RhCo2Ti (P4/mmm); PBEsol; ρ: 9.355 g cm⁻³; mean distance to the closest neighbouring atom: 2.562 Å; unit-cell edge length a: 3.623 Å; length of lattice vector c: 3.634 Å; Rh–neighbour distance averaged over the 12 closest atoms: 2.564 Å